Computed values

Calculations on ordered Al0.25Ga0.75As(0 1 0) (Cm) (9.9 Å film) with DFT (PBEsol) (remark: doubtful: it includes the strain energy of another functional's geometry) yield a surface energy γ of 0.67 J/m².

Calculations on HgMgSeTe(11-20) (R3m) (13.5 Å film) with DFT (PBE) yield a surface energy γ of 0.19 J/m².

Calculations on a neutral O vacancy defect (VO) (site 2 of 2) in tin oxide SnO2 (Cmmm) (under -2.4% of biaxial strain in the (110) plane, 24-atom cell) with DFT (PBE) yield an average outward displacement of the defect's nearest neighbors of -0.071 Å and a largest displacement of a host atom of 0.157 Å.

Calculations on Ga2AlSbAs2 (P3m1) with PET-OMAD-S (machine-learned potential) yield a volume of 24.7 A^3/atom.

With DFT (PBEsol), we obtain for the tantalum boride Ta3B4 (Immm) a theoretical band gap Eg of 0.00 eV.

Calculations on a (1 1 0)-oriented surface of Ti-Mo-Fe compound TiMoFe2 (P4/mmm) (4.2 Å film) with DFT (PBE) yield a DOS within ~0.2 eV of EF of 1.018 states/eV per atom, a spin polarization near EF of 2.00 % and a maximum local spin moment of 0.706 μ_B.

When bulk AgCd (Pm-3m) is measured, the band gap is 0 eV (metallic, no gap). With DFT-LDA, we obtain for the (110) surface of AgCd (Pm-3m) (7.0 Å film) a theoretical band gap Eg of 0.00 eV.

With HSE06 hybrid DFT, we obtain for a Pt substitutional on Ru (PtRu) in 6H-LiBa3Ru2O9 (1 in 4) (remark: not the ground state) a total spin magnetic moment of the cell of 6 μ_B and a maximum local spin moment of 1.353 μ_B.